Calculated properties

An interstitial B atom in orthorhombic RhSi (space group Pnma) (most favorable position, B surrounded by 4 Si and 5 Rh atoms) was studied in r2SCAN (remark: rough, from a coarse k-mesh), where its relaxation volume equals 5.7 Å³.
Within HSE06, an Al vacancy in alpha-Al$_2$O$_3$ (minimum-energy configuration at every charge state) (remark: not checked against measurements) is found to have a relaxation volume (charge -2, Fermi level at the valence band top) of 5.3 Å³ and a relaxation volume (charge -2, Fermi level at the conduction band bottom) of -11.1 Å³.
Within r2SCAN, the O self-interstitial paired with an Al dopant on a Ga site in beta-Ga$_2$O$_3$ (minimum-energy configuration at every charge state) (remark: not checked against measurements) is found to have a relaxation volume (charge +1, Fermi level at the valence band top) of 5.7 Å³ and a relaxation volume (charge +1, Fermi level at the conduction band bottom) of 12.9 Å³.
Interstitial C in Au (space group Fm-3m) was studied in r2SCAN, where its relaxation volume (216-site supercell) equals 15.0 Å³, its distance from the defect atom to the nearest Au atom equals 2.03 Å and its Bader charge of the C defect atom equals -0.34 e.
Within r2SCAN, the V_Ti–Cl complex in cubic TiN (space group Fm-3m) (6 N and 4 Ti around the chlorine atom) (remark: rough, from a coarse k-mesh) is found to have a relaxation volume of 10.2 Å³.
Within RPBE, Ir on a lattice site in hcp Co (remark: this method missed its lab check) is found to have a relaxation volume of 4.8 Å³, a slope of the formation energy with tensile biaxial strain in the (001) plane of -95 meV/% and a slope of the formation energy with tensile strain under uniaxial stress along [100] of -27 meV/%.
A N vacancy paired with a C dopant on a Si site in β-Si$_3$N$_4$ (minimum-energy configuration at every charge state) was studied in DD-r2SCAN (remark: not checked against measurements), where its relaxation volume (charge +1, Fermi level at the valence band top) equals -10.1 Å³, its relaxation volume (charge +1, Fermi level at the conduction band bottom) equals -7.9 Å³, its slope of the formation energy with tensile biaxial strain in the (001) plane (charge +1, Fermi level at the valence band top) equals 158 meV/%, its slope of the formation energy with tensile strain under uniaxial stress along [100] (charge +1, Fermi level at the valence band top, minimum over orientations) equals -48 meV/% and its slope of the formation energy with tensile strain under uniaxial stress along [100] (charge +1, Fermi level at the valence band top, maximum over orientations) equals 192 meV/%.
Within DD-r2SCAN, a Hf dopant on an Y site in cubic Y$_2$O$_3$ (minimum-energy configuration at every charge state) (remark: not checked against measurements) is found to have a relaxation volume (charge 0) of -5.1 Å³.
Within r2SCAN, H hopping between interstitial positions in hexagonal MoC (space group P-6m2) (highest-energy transition state of 3D migration, H neighboring 1 C, host C off-site) (remark: rough, from a coarse k-mesh) is found to have a relaxation volume of 3.4 Å³.
Within HSE06, Al on La's site next to a vacancy of O in hexagonal La2O3 (space group P-3m1) (in its lowest form at each charge) (remark: not checked against measurements) is found to have a relaxation volume (charge 0) of -0.8 Å³, a slope of the formation energy with tensile biaxial strain in the (001) plane (charge 0) of 180 meV/%, a slope of the formation energy with tensile strain under uniaxial stress along [100] (charge 0, minimum over orientations) of 26 meV/% and a slope of the formation energy with tensile strain under uniaxial stress along [100] (charge 0, maximum over orientations) of 40 meV/%.
Within RPBE, a Ga dopant on a Ni site in CaF2-type NiSi$_2$ (remark: not checked against measurements) is found to have a relaxation volume of 15.2 Å³, a slope of the formation energy with tensile biaxial strain in the (001) plane of -76 meV/% and a slope of the formation energy with tensile strain under uniaxial stress along [100] of -22 meV/%.
F on O's site next to a vacancy of Ge in alpha-quartz GeO2 (space group P3121) (in its lowest form at each charge) was studied in r2SCAN (remark: not checked against measurements), where its relaxation volume (charge -1, Fermi level at the valence band top) equals -15.5 Å³, its relaxation volume (charge -1, Fermi level at the conduction band bottom) equals -22.1 Å³, its slope of the formation energy with tensile biaxial strain in the (001) plane (charge -1, Fermi level at the valence band top) equals 97 meV/%, its slope of the formation energy with tensile strain under uniaxial stress along [100] (charge -1, Fermi level at the valence band top, minimum over orientations) equals -21 meV/% and its slope of the formation energy with tensile strain under uniaxial stress along [100] (charge -1, Fermi level at the valence band top, maximum over orientations) equals 102 meV/%.